{"compound": "trigonal N₃Sc₂Y(101̄0) surface", "space_group": "No. 164", "system": "film thickness 5.6 Å", "method": "PW91", "remark": "doubtful: it includes the strain energy of another functional's geometry", "specific surface energy [J m⁻²]": 3.2}
{"compound": "Ti2NbMoAl12", "space_group": "Pmmm", "system": "neutral Al vacancy (site 3 of 6), 32-atom cell, from the pure elements", "method": "DFT-PBEsol", "defect formation energy [eV]": 2.4}
{"compound": "orthorhombic HfMoO₅(100) surface", "space_group": "No. 31", "system": "film thickness 3.8 Å", "method": "PBE0@PBE", "ionization potential [eV]": 8.3}
{"compound": "BiLi₃", "system": "(0001)-oriented film, ~8 Å thick, outermost Li replaced by Na", "method": "HSE03", "ionization potential [eV]": 2.1}
{"compound": "HfSnO4", "space_group": "Cmmm", "method": "PET-OMat-S (machine-learned potential)", "atomic volume [Å³ per atom]": 13}
{"compound": "BaSrTi2O6", "space_group": "Amm2", "method": "MACE-MPA-0 (machine-learned potential)", "formation energy [eV atom⁻¹]": -3.3}
{"compound": "Ge2SSe3", "system": "sheet", "method": "PBE+D3(BJ)", "remark": "doubtful", "workfunction [eV]": 5.7}
{"compound": "tetragonal NaSbZn(100) surface", "space_group": "No. 129", "system": "film thickness 6.6 Å", "method": "CHGNet 0.3.0 (machine-learned potential)", "specific surface energy [J m⁻²]": 0.1}
{"compound": "CuGaAl", "space_group": "F-43m", "system": "(110) surface, 12.2 Å film", "method": "DFT-PBEsol", "specific surface energy [J m⁻²]": 1.3}
{"compound": "hexagonal close-packed Lu(0001) surface", "system": "film thickness 5.5 Å", "method": "DFT-PBE", "density of states within about 0.2 eV of the Fermi energy [states/eV per atom]": 2.747}
{"compound": "monoclinic AlAs₅Ga₂In₂(010) surface", "space_group": "No. 8", "system": "film thickness 8.2 Å", "method": "PW91", "remark": "doubtful: it includes the strain energy of another functional's geometry", "specific surface energy [J m⁻²]": 0.6}
{"compound": "trigonal CdMgSe₂(112̄0) surface", "space_group": "No. 156", "system": "film thickness 6.5 Å", "method": "HSE06@PBE", "electron affinity χ [eV]": 3.6}
{"compound": "Ga₃Zr", "system": "(100)-oriented film, ~10 Å thick, outermost Ga replaced by Cd", "method": "DFT-r2SCAN", "workfunction [eV]": 4.2}
{"compound": "2H-SnS2", "space_group": "P-3m1", "system": "sheet, 2 layers", "method": "optB88-vdW", "ionization potential [eV]": 6.8, "measured": "SnS2 (P-3m1): ionisation energy 6.54 eV"}
{"compound": "cubic Br₆CsRbSn(110) surface", "space_group": "No. 216", "system": "film thickness 11.8 Å", "method": "DFT-PBE", "electron affinity χ [eV]": 5.1}
{"compound": "SnO2", "space_group": "I-42d", "system": "neutral H interstitial, 24-atom cell", "method": "LAK", "calculated max. energy gap near E_F [eV]": 2.681, "calculated E_gap (HOMO-LUMO) [eV]": 0.000, "measured": "SnO2 (P42/mnm): band gap 3.7 eV (n-type)"}
{"compound": "LiOH", "space_group": "P4/nmm", "system": "neutral Li vacancy, 48-atom cell, from the pure elements", "method": "PBE+D3(BJ)", "defect formation energy [eV]": 5.1}
{"compound": "delta-WN", "space_group": "P-6m2", "system": "neutral C interstitial, 36-atom cell", "method": "DFT-PBE", "density of states within about 0.4 eV of the Fermi energy [states/eV per atom]": 0.472}
{"compound": "tetragonal Al₂CoRh(110) surface", "space_group": "No. 123", "system": "film thickness 4.2 Å", "method": "DFT-PBE", "specific surface energy [J m⁻²]": 2.1}
{"compound": "monoclinic NbO₂(001) surface", "space_group": "No. 12", "system": "film thickness 18.9 Å", "method": "DFT-PBE", "density of states within about 0.2 eV of the Fermi energy [states/eV per atom]": 0.380}
{"compound": "tetragonal O₂Ru(100) surface", "space_group": "No. 136", "system": "film thickness 6.7 Å", "method": "DFT-PBEsol", "density of states within about 0.2 eV of the Fermi energy [states/eV per atom]": 0.691}
{"compound": "monoclinic S₂Se₂SnZr", "space_group": "No. 6", "system": "two-dimensional structure, layer count 2", "method": "PBE+D3(BJ)", "average distance from each atom to its closest neighbor [Å]": 2.592, "thickness t measured between outermost atomic centres [Å]": 9.198, "average interlayer spacing [Å]": 5.969}
{"compound": "PtSi₂Ti", "system": "(010)-oriented film, about 11 Å thick, orientation given in the ordered crystal's axes, with germanium in place of the outermost silicon", "method": "DFT-PBEsol", "density of states within about 0.2 eV of the Fermi energy [states/eV per atom]": 0.725}
{"compound": "hexagonal Mo₃O₈W", "space_group": "No. 187", "method": "PET-OMAD-S+D3(BJ) (machine-learned potential)", "remark": "doubtful: the cell and its end members may not have kept one structure", "energy of mixing ΔE_mix (reference states: WO₂ and MoO₂, both in space group P63/mmc) [meV/atom]": 0.199}
{"compound": "orthorhombic AlCuTi₂", "space_group": "No. 47", "system": "neutral Ti on the Al site, 32-atom cell, chemical potentials of the pure elements", "method": "DFT-PBE", "remark": "doubtful: it includes the strain energy of another functional's geometry", "defect formation energy [eV]": 1.2}
{"compound": "monoclinic N₂P₂Sn₃", "space_group": "No. 11", "system": "Se-on-P substitution (5-fold site), sublattice concentration 1/8", "method": "DFT-PBEsol", "density of states within about 0.4 eV of the Fermi energy [states/eV per atom]": 0.133}
{"compound": "triclinic BBeLiO₃(010) surface", "space_group": "No. 2", "system": "film thickness 4.0 Å", "method": "DFT-PBEsol", "calculated band gap [eV]": 4.3}
{"compound": "monoclinic CoO₆Ta₂", "space_group": "No. 12", "method": "DFT-PBEsol", "cell parameter a [Å]": 9.783, "lattice parameter b [Å]": 3.751, "unit-cell parameter c [Å]": 6.495, "crystallographic density D_x [g/cm^3]": 7.965, "average distance from each atom to its closest neighbor [Å]": 1.880, "lattice angle β of the conventional cell [°]": 115.3}
{"compound": "Ti2NO", "space_group": "R-3m", "system": "neutral N interstitial, 28-atom cell", "method": "DFT-PBEsol", "density of states within about 0.4 eV of the Fermi energy [states/eV per atom]": 0.405}
{"compound": "H4CdZnO4", "space_group": "P2/m", "system": "sheet, 1 layer", "method": "HSE06@PBE", "calculated min. direct gap [eV]": 4.047}
{"compound": "monoclinic BiSb₃Te₆", "space_group": "No. 8", "system": "neutral Bi on the Sb site (site 1 of 3), 30-atom cell, chemical potentials of the pure elements", "method": "revPBE+D3", "remark": "doubtful: it includes the strain energy of another functional's geometry", "defect formation energy [eV]": -0.2}
{"compound": "trigonal MgO₂Zn", "space_group": "No. 156", "system": "neutral vacancy on the Zn sublattice, simulation box of 36 atoms", "method": "DFT-PBEsol", "total magnetic moment per cell [μ_B]": 2, "largest local spin magnetic moment μ_spin [μ_B]": 0.232}